Simulation summary

With PBEsol ΔSCF on r²SCAN+rVV10 geometries, we obtain for a surface Ru atom (bonded to 9 Ru, and to C of the adsorbate; level with the adsorbate-free surface's top heavy atom; one of 3 alike) beside the adsorbed product of the step Ru(dmbd)(CO)3 → Ru(dmbd)(CO)2* + CO* (dmbd = 2,3-dimethylbutadiene) on clean Ru(0001) surface (areal coverage of 0.99 per square nanometer) (remark: its lab check passed, but had no case like this; the product may have lower forms) a core-level Ru 3d5/2 binding energy (from the Fermi level, calibrated to one measured line) of 279.62 eV and a core-level Ru 3d5/2 binding-energy shift (relative to the substrate's own line) of -0.37 eV.